Simulation summary

1. clean W(110), reaction C2H5S* → C2H5* + S* at a full inhibitor layer of ethanethiol (bound by EtSH → C2H5S* + ½ H2; 6.1 per nm²), lateral cell area: 1.48 nm²: transition-state theory on rev-vdW-DF2//r2SCAN+rVV10 (remark: r2SCAN+rVV10 missed its lab check on layers' densities and losses; other bonds change too; the loss may only thin the layer; the product can fall back, so it assumes a further step that takes 1 s; the products may lie far above their lowest places) log₁₀ of the net reaction rate per surface site (s⁻¹) at 150 °C, side reactions ignored 3.2, log₁₀ of the net reaction rate per surface site (s⁻¹) at 250 °C, side reactions ignored 2.6, log₁₀ of the net reaction rate per surface site (s⁻¹) at 350 °C, side reactions ignored 2.2, log₁₀ of the net reaction rate per surface site (s⁻¹) at 450 °C, side reactions ignored 1.9
2. amorphous SiO2 with 4.1 OH per nm², reaction O-[C5H13O2Si]* + HfI4 → O-HfI3* + [C5H13O2Si]I at a full inhibitor layer of trimethoxy(propyl)silane (bound by Si(nPr)(OMe)3 + H* → SiC5H13O2* + CH4O; 2.8 per nm²), less one molecule per cell,, 1.45 nm² cell, gas at 10 Pa: transition-state theory on ωB97M-V//r2SCAN+rVV10 (remark: not checked against measurements; one patch of a glass that a learned potential made; the slab has a lower form; with estimated vibrations) log₁₀ of the net reaction rate per surface site (s⁻¹) at 150 °C, side reactions ignored -13.0, log₁₀ of the net reaction rate per surface site (s⁻¹) at 250 °C, side reactions ignored -8.0, log₁₀ of the net reaction rate per surface site (s⁻¹) at 350 °C, side reactions ignored -5.1
3. clean Ru(0001), reaction HfCpCl3 → C5H4Cl3Hf* + H* (by C-H scission; HfCpCl3 = trichloro(cyclopentadienyl)hafnium) at a full inhibitor layer of butanethiol (bound by BuSH → C4H9S* + ½ H2; 5.7 per nm²), A = 1.57 nm², P = 10 Pa: transition-state theory on r2SCAN+rVV10 (remark: not checked against measurements; from a constrained structure, not a true saddle; the final products' energy is unknown; the inhibitors move aside, over an unknown barrier; with estimated vibrations) log₁₀ of the net reaction rate per surface site (s⁻¹) at 150 °C, side reactions ignored -58.8, log₁₀ of the net reaction rate per surface site (s⁻¹) at 250 °C, side reactions ignored -47.9, log₁₀ of the net reaction rate per surface site (s⁻¹) at 350 °C, side reactions ignored -40.5
4. amorphous HfO$_{2}$ surface with an OH density of 6.7 nm⁻², reaction O-H* + Hf(NMe2)4 → O-Hf(NMe2)3* + HNMe2 (Hf(NMe2)4 = tetrakis(dimethylamido)hafnium) at a full inhibitor layer of ethanol (bound by EtOH + OH* → C2H5O* + H2O; 5.9 per nm²), less one molecule per cell,, A = 1.19 nm², P = 10 Pa: transition-state theory on ωB97M-V//r2SCAN+rVV10 (remark: not checked against measurements; an unconfirmed saddle; one patch of a glass that a learned potential made; the separated products may be too high; with estimated vibrations) log₁₀ of the net reaction rate per surface site (s⁻¹) at 150 °C, side reactions ignored -4.5, log₁₀ of the net reaction rate per surface site (s⁻¹) at 250 °C, side reactions ignored -4.7, log₁₀ of the net reaction rate per surface site (s⁻¹) at 350 °C, side reactions ignored -4.8
5. amorphous Si3N4 with 4.3 NH2 and 4.3 NH per nm², reaction MeSO3H → CH3SO3* + H* (MeSO3H = methanesulfonic acid), 1.16 nm² cell, gas at 10 Pa: transition-state theory on HSE06-D3(BJ)//r2SCAN+rVV10 (remark: r2SCAN+rVV10 missed its lab check on sticking probabilities; its edge-sharing tetrahedra may be unusually reactive; no saddle was found; one patch of a glass that a learned potential made; the product can fall back, so it assumes a further step that takes 1 s; the slab has a lower form) log₁₀ of the net reaction rate per surface site (s⁻¹) at 150 °C, side reactions ignored 4.4, log₁₀ of the net reaction rate per surface site (s⁻¹) at 250 °C, side reactions ignored 4.1, log₁₀ of the net reaction rate per surface site (s⁻¹) at 350 °C, side reactions ignored 1.6, log₁₀ of the net reaction rate per surface site (s⁻¹) at 450 °C, side reactions ignored -0.5
6. amorphous Al$_{2}$O$_{3}$ surface with an OH density of 7.2 nm⁻², reaction MeSO3H → O3SMe* + H* (by O-H scission; MeSO3H = methanesulfonic acid), A = 1.11 nm², P = 10 Pa: transition-state theory on r2SCAN+rVV10 (remark: this method missed its lab check on sticking probabilities; no saddle was found; one patch of a glass that a learned potential made; the product can fall back, so it assumes a further step that takes 1 s; the slab has a lower form) log₁₀ of the net reaction rate per surface site (s⁻¹) at 150 °C, side reactions ignored 4.2, log₁₀ of the net reaction rate per surface site (s⁻¹) at 250 °C, side reactions ignored 0.9, log₁₀ of the net reaction rate per surface site (s⁻¹) at 350 °C, side reactions ignored -1.6, log₁₀ of the net reaction rate per surface site (s⁻¹) at 450 °C, side reactions ignored -3.4
7. bare TiN(100), reaction RuCp2 → C10H9Ru* + H* (by C-H scission, with the H going to the surface's N; RuCp2 = bis(cyclopentadienyl)ruthenium) at a full inhibitor layer of ethanol (bound by EtOH → C2H5O* + ½ H2; 6.7 per nm²), 1.78 nm² cell, gas at 10 Pa: transition-state theory on rev-vdW-DF2//r2SCAN+rVV10 (remark: not checked against measurements; from a constrained structure, not a true saddle; the final products' energy is unknown; with estimated vibrations) log₁₀ of the net reaction rate per surface site (s⁻¹) at 150 °C, side reactions ignored -46.5, log₁₀ of the net reaction rate per surface site (s⁻¹) at 250 °C, side reactions ignored -37.6, log₁₀ of the net reaction rate per surface site (s⁻¹) at 350 °C, side reactions ignored -31.5
8. clean Cu(111), reaction [C4H9O3P]H* + Hf(NEtMe)4 → [C4H9O3P]Hf(NEtMe)3* + HNEtMe (Hf(NEtMe)4 = tetrakis(ethylmethylamido)hafnium) at a full inhibitor layer of butylphosphonic acid (bound by BuPO3H2 → PC4H10O3* + ½ H2; 5.4 per nm²), less one molecule per cell,, A = 1.48 nm², P = 10 Pa: transition-state theory on optB88-vdW//r2SCAN+rVV10 (remark: not checked against measurements; a chelated product may be lower; a product has no bond to the surface, and might desorb; an unconfirmed saddle; the reference layer relaxed to a lower form; the separated products may be too high; with estimated vibrations) log₁₀ of the net reaction rate per surface site (s⁻¹) at 150 °C, side reactions ignored -14.3, log₁₀ of the net reaction rate per surface site (s⁻¹) at 250 °C, side reactions ignored -12.7, log₁₀ of the net reaction rate per surface site (s⁻¹) at 350 °C, side reactions ignored -11.5
9. m-ZrO$_{2}$($\bar{1}$11) hydroxylated with 4.5 bridging OH nm⁻², reaction C6H11O* + H* → C6H12O at a full inhibitor layer of 3-hexyne (bound by hexyne + H* → C6H11*; 3.0 per nm²), lateral cell area: 1.33 nm²: transition-state theory on optB88-vdW//r2SCAN+rVV10 (remark: r2SCAN+rVV10 missed its lab check on layers' densities and losses; the loss may only thin the layer) log₁₀ of the net reaction rate per surface site (s⁻¹) at 150 °C, side reactions ignored -7.5, log₁₀ of the net reaction rate per surface site (s⁻¹) at 250 °C, side reactions ignored -2.4, log₁₀ of the net reaction rate per surface site (s⁻¹) at 350 °C, side reactions ignored 1.0, log₁₀ of the net reaction rate per surface site (s⁻¹) at 450 °C, side reactions ignored 3.5